Simulation summary

With r²SCAN with semicore states, we obtain for an O atom (bonded to 2 In, 1 Ga and 1 Zn at 1.94 to 2.38 Å) in amorphous phase of In-Ga-Zn-O with 4:2:3 cation stoichiometry (pristine, quenched model 4) (remark: such values missed their lab check; a learned potential made the glass) a ¹⁷O NMR quadrupolar coupling parameter C_Q of 3.24 MHz.
With r²SCAN, we obtain for the (110) surface of NbC (Fm-3m) (15.8 Å slab, relaxed in the 1×1 cell, cut between atomic planes 1.58 Å apart, with Nb and C outermost on both sides, for the Nb atom 0.17 Å below the outermost atom) (remark: may depend on the slab's thickness; r2SCAN probably overstates the clean faces' magnetism) an outward relaxation relative to the bulk-terminated position of -0.18 Å, an in-plane displacement from the bulk position of 0.00 Å, a q_Bader of 1.52 e and a shortest Nb-C interatomic distance of 2.084 Å.
With HSE06, we obtain for two H at a single O vacancy site in amorphous In Ga oxide with In and Ga in the atomic ratio 1:1 (site-averaged value) (remark: a learned potential made the glass; not checked against measurements; the RPA puts such levels lower in energy) a (0/2+) defect level below the bottom of the conduction band of -0.46 eV and a thermodynamic transition level ε(+2/0) measured downwards from the CBM, after any downhill hop in each charge state of -0.43 eV.
Calculations on hexagonal magnesium diboride (r²SCAN geometry) with PBEsol yield a mean Fermi velocity vF of 9.26 ×10⁵ m/s.
Calculations on a near-interface N dangling bond with two Si back bonds for Si3N4 on polar-oriented GaN (1.8 Å into the amorphous Si3N4 from interface 2, the N face, (000-1), of GaN against Si3N4, total charge 0, reaction: among the atoms of N• + H2, a step that breaks N-H and N-H and forms N-H) with r²SCAN + harmonic transition-state theory (remark: one path at one site in one model; a more direct path may be much lower; more than one step, with one saddle converged; the products have a lower arrangement; only H's modes are counted; no tunnelling; not checked against measurements) yield a kr,H/kr,D at 125 °C of 1.2 and a kr,H/kr,D at 400 °C of 1.3.
Calculations on the Ru_2 cluster on α-cristobalite SiO2(101) (4.9 NH2/nm²) (lowest-lying isomer found, unreacted with the support) with PBEsol (remark: the same calculation in r2SCAN+rVV10 missed its lab check; the surface is metastable, as it has a lower form) yield an E_f/atom, referenced to the bulk metal of 4.27 eV and an Eb/n relative to isolated gas-phase atoms (positive = bound) of 3.50 eV.
Calculations on an O atom (neighbours In at 2.09 Å (which has 5 O), In at 2.18 Å (5 O), In at 2.27 Å (5 O), In at 2.41 Å (5 O); 2.61 Å from the defect) at an O vacancy (charge 0; the missing O was bonded to 2 In and 1 Ga; nearest metals In at 1.6 Å, In at 1.8 Å, Ga at 2.8 Å, In at 3.2 Å and In at 3.9 Å) in amorphous In-Ga-Zn oxide (In:Ga:Zn = 4:1:1) with r²SCAN (remark: not checked against measurements; a learned potential made the glass; includes a lasting rearrangement of the glass; with the core hole its sign may differ) yield an O 1s XPS binding energy shift (initial-state approximation) referenced to the mean of all O sites in the defect-free film of 0.47 eV and an initial-state O 1s core-level shift (CLS) from the same atom's binding energy in the pristine structure of 0.60 eV.
With LDA, we obtain for Pca2₁ Hf0.5Zr0.5O2 with 6.25% Sc on cation sites, compensated by vacancies on 1.56% of O sites (film constrained in plane to the (111) net of the polar phase, biaxially strained by 0%, own lowest-energy orientation, alloy modeled by one Hf15Zr15Sc2O63 SQS) (remark: not checked against measurements) a smallest of the three pseudocubic lattice parameters of 5.001 Å, a length of the middle pseudocubic axis of 5.026 Å and a max(apc, bpc, cpc) of 5.184 Å.
Calculations on wurtzite Al0.75Sc0.25N with Ga on 25% of the cation sites (stress-free, one quasi-random Al24Sc12Ga12N48 cell, single domain) with r²SCAN (remark: the same calculation in r2SCAN+rVV10 missed its lab check) yield a piezoelectric coefficient d33 of 10.9 pm/V, a piezoelectric coefficient d31 of -4.2 pm/V, a piezoelectric coefficient d15 of -2.8 pm/V and a film piezoelectric modulus d33,f under substrate clamping, along c of 6.95 pm/V.
With r²SCAN+rVV10, we obtain for the reaction Zn* + 2 F* + CO(g) → Zn vacancy + ZnF2(CO)(g) at a top Zn atom (originally bonded to 4 F and 1 O) on fluorinated wurtzite ZnO (10-10) surface with an F coverage of 11.9 nm⁻² (surface area of 1.34 nm² per cell) (remark: not checked against measurements; the surface is metastable, as it has a lower form) an overall reaction energy per atom removed of 2.49 eV.
With HSE06 on r²SCAN geometries, we obtain for an In atom (bonded to 5 O and 1 H; to 6 O without the defect; 2.05 Å from the defect) at an O vacancy holding two H (charge 0; as two H on metals; the missing O was bonded to 2 In and 2 Zn; nearest metals In at 2.2 Å, In at 2.2 Å, Zn at 2.6 Å, Zn at 3.1 Å and In at 3.7 Å) in amorphous In-Ga-Zn oxide (In:Ga:Zn = 2:1:2) (remark: such values missed their lab check, which had only other elements; a learned potential made the glass) a C_Q (e²qQ/h) of ¹¹⁵In of 155 MHz.
Calculations on Cr on Rh's site at the top of the slip by 1/6[11-2] on (111) in Rh (rhodium) (Fm-3m) with r²SCAN (remark: not checked against measurements) yield a ΔE_seg (site adjacent to the fault plane, nearest position, negative = segregation favored) of 0.032 eV, a segregation energy at the lowest-energy site near the fault (negative = bound) of -0.077 eV and a Δγ per 1% of sites (dilute random solution estimate) of -2.1 mJ/m².